First-principles data

Q: What does r2SCAN+U+rVV10 give for CdI2-type VCl2 (P-3m1) (at 300 K)?
A: The median speed (heat carriers along the best direction) is 2.3 km/s and the median lifetime (heat carriers along the best direction) is 10 ps.

Task: estimate the r2SCAN+rVV10 result for NaHoSe2 (R-3m) (at 600 K).
Answer: median speed (heat carriers along the worst direction) 1.1 km/s and median lifetime (heat carriers along the worst direction) 5.6 ps

Task: estimate the r2SCAN+rVV10 result for Ba2InAlTe5 (Cmc2_1) (T = 300 K).
Answer: median speed (heat carriers along the worst direction) 0.98 km/s and median lifetime (heat carriers along the worst direction) 14 ps

Task: estimate the r2SCAN+rVV10 result for stannous oxide (Pmn2_1) (T = 600 K).
Answer: median speed (heat carriers along the worst direction) 1.1 km/s and median lifetime (heat carriers along the worst direction) 40 ps